DFT results

When a C atom (in C2H5F4W; bonded to 2 H, C and W) of the adsorbed product of the step O-WF5* + BEt3 → O-WEtF4* + BEt2F (earlier: WF6 binds at O-H and loses F as HF) on SiO<sub>2</sub>(101) (α-cristobalite, single SiOH: 4.9 nm⁻²) (coverage 0.61 per nm²) is calculated with r2SCAN ΔSCF on r2SCAN+rVV10 geometries (remark: its lab check passed, but had no case like this; the product may have lower forms), the binding energy E<sub>b</sub> of the carbon 1s level with respect to the vacuum level of the surface without adsorbates (calibrated to one measured line) is 290.00 eV.